DFT results

CrNb3S6 (space group P6322) / r2SCAN / Cr 3d projected DOS at the Fermi level (states/eV per Cr atom): 0.35 / Nb 4d projected DOS at the Fermi level (states/eV per Nb atom): 0.20 / S 3p projected DOS at the Fermi level (states/eV per S atom): 0.043
rhombohedral BRh2Zn (space group No. 160) / r2SCAN / Rh 4d projected DOS at the Fermi level (states/eV per Rh atom): 0.68 / Zn 3d projected DOS at the Fermi level (states/eV per Zn atom): 0.009 / B 2p projected DOS at the Fermi level (states/eV per B atom): 0.15
CaLaPt<sub>4</sub> (space group F-43m) / r2SCAN / Ca 3d projected DOS at the Fermi level (states/eV per Ca atom): 0.25 / La 5d projected DOS at the Fermi level (states/eV per La atom): 0.70 / La 4f projected DOS at the Fermi level (states/eV per La atom): 0.092 / Pt 5d projected DOS at the Fermi level (states/eV per Pt atom): 0.57
CaCr2As2 (space group I4/mmm) / r2SCAN / Ca 3d projected DOS at the Fermi level (states/eV per Ca atom): 0.12 / Cr 3d projected DOS at the Fermi level (states/eV per Cr atom): 0.75 / As 4s projected DOS at the Fermi level (states/eV per As atom): 0.029 / As 4p projected DOS at the Fermi level (states/eV per As atom): 0.31
CoNiSb<sub>6</sub> (space group C2/m) / r2SCAN / Co 3d projected DOS at the Fermi level (states/eV per Co atom): 0.72 / Ni 3d projected DOS at the Fermi level (states/eV per Ni atom): 0.61 / Sb 5s projected DOS at the Fermi level (states/eV per Sb atom): 0.071 / Sb 5p projected DOS at the Fermi level (states/eV per Sb atom): 0.22
ScMg2Hf (space group P4mm) / r2SCAN / Sc 3d projected DOS at the Fermi level (states/eV per Sc atom): 0.49 / Hf 5d projected DOS at the Fermi level (states/eV per Hf atom): 0.40
Y<sub>3</sub>MnNi<sub>8</sub> (space group R3m) / r2SCAN / Y 4d projected DOS at the Fermi level (states/eV per Y atom): 0.32 / Mn 3d projected DOS at the Fermi level (states/eV per Mn atom): 0.22 / Ni 3d projected DOS at the Fermi level (states/eV per Ni atom): 0.55
CaAg<sub>2</sub>Sn (space group Fm-3m) / r2SCAN / Ca 3d projected DOS at the Fermi level (states/eV per Ca atom): 0.29 / Ag 4d projected DOS at the Fermi level (states/eV per Ag atom): 0.029 / Sn 5s projected DOS at the Fermi level (states/eV per Sn atom): 0.019 / Sn 5p projected DOS at the Fermi level (states/eV per Sn atom): 0.28
KNa6Au4 (space group P-6m2) / r2SCAN / Au 5d projected DOS at the Fermi level (states/eV per Au atom): 0.030
Ca<sub>5</sub>Ni<sub>6</sub>Ge<sub>6</sub> (space group Im-3m) / r2SCAN / Ca 3d projected DOS at the Fermi level (states/eV per Ca atom): 0.23 / Ni 3d projected DOS at the Fermi level (states/eV per Ni atom): 0.38 / Ge 4s projected DOS at the Fermi level (states/eV per Ge atom): 0.013 / Ge 4p projected DOS at the Fermi level (states/eV per Ge atom): 0.30
Ti<sub>2</sub>AsSe<sub>2</sub> (space group R-3m) / r2SCAN+rVV10 / Ti 3d projected DOS at the Fermi level (states/eV per Ti atom): 0.97 / As 4s projected DOS at the Fermi level (states/eV per As atom): 0.014 / As 4p projected DOS at the Fermi level (states/eV per As atom): 0.084 / Se 4p projected DOS at the Fermi level (states/eV per Se atom): 0.18
Mg<sub>3</sub>Pt<sub>4</sub>Ga (space group I4/mmm) / r2SCAN / Pt 5d projected DOS at the Fermi level (states/eV per Pt atom): 0.11 / Ga 4s projected DOS at the Fermi level (states/eV per Ga atom): 0.063 / Ga 4p projected DOS at the Fermi level (states/eV per Ga atom): 0.30
YbRuB<sub>4</sub> (space group Pbam) / r2SCAN / Yb 5d projected DOS at the Fermi level (states/eV per Yb atom): 0.11 / Yb 4f projected DOS at the Fermi level (states/eV per Yb atom): 1.80 / Ru 4d projected DOS at the Fermi level (states/eV per Ru atom): 0.58 / B 2p projected DOS at the Fermi level (states/eV per B atom): 0.091
Ni<sub>3</sub>AgSi<sub>6</sub> (space group R-3m) / r2SCAN / Ni 3d projected DOS at the Fermi level (states/eV per Ni atom): 0.12 / Ag 4d projected DOS at the Fermi level (states/eV per Ag atom): 0.062 / Si 3p projected DOS at the Fermi level (states/eV per Si atom): 0.14
La2Ni6AlSi (space group C2/m) / r2SCAN / La 5d projected DOS at the Fermi level (states/eV per La atom): 0.66 / La 4f projected DOS at the Fermi level (states/eV per La atom): 0.059 / Ni 3d projected DOS at the Fermi level (states/eV per Ni atom): 0.51 / Al 3p projected DOS at the Fermi level (states/eV per Al atom): 0.45 / Si 3p projected DOS at the Fermi level (states/eV per Si atom): 0.54
Ca2PtZn6 (space group P-3m1) / r2SCAN / Ca 3d projected DOS at the Fermi level (states/eV per Ca atom): 0.46 / Pt 5d projected DOS at the Fermi level (states/eV per Pt atom): 0.20 / Zn 3d projected DOS at the Fermi level (states/eV per Zn atom): 0.007
PtTe (space group R-3m) / r2SCAN+rVV10 / Pt 5d projected DOS at the Fermi level (states/eV per Pt atom): 0.24 / Te 5s projected DOS at the Fermi level (states/eV per Te atom): 0.018 / Te 5p projected DOS at the Fermi level (states/eV per Te atom): 0.55
FeIr5 (space group P-62m) / r2SCAN / Fe 3d projected DOS at the Fermi level (states/eV per Fe atom): 0.63 / Ir 5d projected DOS at the Fermi level (states/eV per Ir atom): 1.01
Y<sub>10</sub>NiCd<sub>3</sub> (space group P6<sub>3</sub>/mmc) / r2SCAN / Y 4d projected DOS at the Fermi level (states/eV per Y atom): 0.68 / Ni 3d projected DOS at the Fermi level (states/eV per Ni atom): 0.070 / Cd 4d projected DOS at the Fermi level (states/eV per Cd atom): 0.013
Ca<sub>2</sub>CuAuN (space group P2<sub>1</sub>/m) / r2SCAN / Ca 3d projected DOS at the Fermi level (states/eV per Ca atom): 0.32 / Cu 3d projected DOS at the Fermi level (states/eV per Cu atom): 0.21 / Au 5d projected DOS at the Fermi level (states/eV per Au atom): 0.047 / N 2p projected DOS at the Fermi level (states/eV per N atom): 0.41
K3Au2 (space group Immm) / r2SCAN / Au 5d projected DOS at the Fermi level (states/eV per Au atom): 0.014
LaZn<sub>9</sub>In<sub>2</sub> (space group R-3m) / r2SCAN / La 5d projected DOS at the Fermi level (states/eV per La atom): 0.75 / La 4f projected DOS at the Fermi level (states/eV per La atom): 0.13 / Zn 3d projected DOS at the Fermi level (states/eV per Zn atom): 0.008 / In 5s projected DOS at the Fermi level (states/eV per In atom): 0.13 / In 5p projected DOS at the Fermi level (states/eV per In atom): 0.25
MgPd<sub>6</sub>In (space group I4mm) / r2SCAN / Pd 4d projected DOS at the Fermi level (states/eV per Pd atom): 0.86 / In 5s projected DOS at the Fermi level (states/eV per In atom): 0.15 / In 5p projected DOS at the Fermi level (states/eV per In atom): 0.14
Cu6ZnAl5 (space group Immm) / r2SCAN / Cu 3d projected DOS at the Fermi level (states/eV per Cu atom): 0.051 / Zn 3d projected DOS at the Fermi level (states/eV per Zn atom): 0.010 / Al 3p projected DOS at the Fermi level (states/eV per Al atom): 0.15
La<sub>2</sub>Rh<sub>4</sub>Bi<sub>3</sub> (space group Cmce) / r2SCAN / La 5d projected DOS at the Fermi level (states/eV per La atom): 0.49 / La 4f projected DOS at the Fermi level (states/eV per La atom): 0.071 / Rh 4d projected DOS at the Fermi level (states/eV per Rh atom): 0.68 / Bi 6s projected DOS at the Fermi level (states/eV per Bi atom): 0.045 / Bi 6p projected DOS at the Fermi level (states/eV per Bi atom): 0.39
La4Ag5Sb7 (space group I-42m) / r2SCAN+rVV10 / La 5d projected DOS at the Fermi level (states/eV per La atom): 0.15 / La 4f projected DOS at the Fermi level (states/eV per La atom): 0.043 / Ag 4d projected DOS at the Fermi level (states/eV per Ag atom): 0.023 / Sb 5s projected DOS at the Fermi level (states/eV per Sb atom): 0.016 / Sb 5p projected DOS at the Fermi level (states/eV per Sb atom): 0.20
YPt<sub>2</sub>GeSi (space group P4/nmm) / r2SCAN / Y 4d projected DOS at the Fermi level (states/eV per Y atom): 0.67 / Pt 5d projected DOS at the Fermi level (states/eV per Pt atom): 0.38 / Ge 4s projected DOS at the Fermi level (states/eV per Ge atom): 0.046 / Ge 4p projected DOS at the Fermi level (states/eV per Ge atom): 0.46 / Si 3p projected DOS at the Fermi level (states/eV per Si atom): 0.22
Ca<sub>4</sub>ScSn<sub>3</sub> (space group I4/mcm) / r2SCAN / Ca 3d projected DOS at the Fermi level (states/eV per Ca atom): 0.079 / Sc 3d projected DOS at the Fermi level (states/eV per Sc atom): 0.68 / Sn 5s projected DOS at the Fermi level (states/eV per Sn atom): 0.008 / Sn 5p projected DOS at the Fermi level (states/eV per Sn atom): 0.062
Sc<sub>4</sub>Pd<sub>3</sub>Ag (space group P4/mmm) / r2SCAN / Sc 3d projected DOS at the Fermi level (states/eV per Sc atom): 0.75 / Pd 4d projected DOS at the Fermi level (states/eV per Pd atom): 0.19 / Ag 4d projected DOS at the Fermi level (states/eV per Ag atom): 0.078
RhPd<sub>6</sub>Ag (space group C2/m) / r2SCAN / Rh 4d projected DOS at the Fermi level (states/eV per Rh atom): 1.58 / Pd 4d projected DOS at the Fermi level (states/eV per Pd atom): 0.91 / Ag 4d projected DOS at the Fermi level (states/eV per Ag atom): 0.13
AgAu4Zn3 (space group P4/mmm) / r2SCAN / Ag 4d projected DOS at the Fermi level (states/eV per Ag atom): 0.047 / Au 5d projected DOS at the Fermi level (states/eV per Au atom): 0.062 / Zn 3d projected DOS at the Fermi level (states/eV per Zn atom): 0.005
tetragonal B2Rh5Y2Zn (space group No. 127) / r2SCAN / Y 4d projected DOS at the Fermi level (states/eV per Y atom): 0.33 / Rh 4d projected DOS at the Fermi level (states/eV per Rh atom): 0.42 / Zn 3d projected DOS at the Fermi level (states/eV per Zn atom): 0.013 / B 2p projected DOS at the Fermi level (states/eV per B atom): 0.25